DFT results

PBEsol run on LiScS2 (R-3m), +0.75% uniaxial strain along [1-100] finished: volume = 17.3 Å³/atom
RPBE run on HfPtSi (F-43m) finished: formation energy = -0.97 eV/atom